[r²SCAN+rVV10 shifted to the HSE06 gap] rubidium copper hafnium chloride RbCu2HfCl8 [P-1]: calculated excess of the optical onset over the energy gap = 0.01 eV, direct optical absorption onset E_onset at 10 μm⁻¹ = 1.10 eV, linear absorption coefficient (direct transitions, 589 nm) = 1.2 per μm, ideal PCE at 0.5 μm absorber thickness (direct transitions only) = 22.1 %
[r²SCAN+rVV10 shifted to the HSE06 gap] rubidium lithium protactinium bromide RbLiPaBr6 [P-31c]: refractive index at 589 nm (E ⊥ c) = 1.72, index of refraction along c at a wavelength of 589 nm = 1.71
[r²SCAN+U] cesium gallium chromium fluoride CsGaCrF6 [Imma]: EFG V_zz (Cs) = 3.12 ×10²¹ V/m², η_Q(Cs) = 0.23, Cs quadrupolar coupling magnitude = 0.258 MHz, highest Cs NQR frequency = 0.055 MHz, EFG V_zz (Ga) = 5.31 ×10²¹ V/m², η_Q(Ga) = 0.02
[r²SCAN+rVV10 shifted to the HSE06 gap] Y2I2Cl [C2/m]: long-wavelength index of refraction = 2.76, high-frequency relative permittivity = 7.60, index of refraction at 589 nm = 2.13, birefringence Δn at long wavelengths = 0.276, 589 nm birefringence = 0.700, direct optical absorption onset E_onset at 1 μm⁻¹ = 1.19 eV